Calculations on tetragonal Co5PtNi2 [I4/mmm, #139] with HSEsol (remark: doubtful: the run may have ended in a false, metastable or unconverged electronic or spin state) yield a density of states within about 0.2 eV of the Fermi level of 0.312 states/eV per atom, a spin polarisation near the Fermi level of -27.88 % and a largest spin moment on one atom of 2.164 μB.
Calculations on SrPbCu2As2 [P-3m1] with r2SCAN yield a density of states within about 0.2 eV of the Fermi level of 0.181 states/eV per atom.